First-principles data

CoAu$_7$ [I4/mmm, tetragonal] was studied in PBEsol (remark: not the ground state; doubtful), where its magnetocrystalline anisotropy K per atom (K > 0 for an easy axis) equals -0.022 meV/atom.

TiHf$_2$TaO$_8$ [C222, orthorhombic] was studied in LDA (remark: not the ground state; doubtful: it includes the strain energy of another functional's geometry), where its formation energy per atom equals -3.60 eV atom⁻¹.

Within r2SCAN, PdF2 [Pa-3] is found to have an electronic DOS in a window of about ±0.4 eV centered on the Fermi energy of 0.738 states/eV per atom.

NbRu$_2$In [Fm$\bar{3}$m, cubic] was studied in LDA, where its V/N equals 15.3 Å³/atom.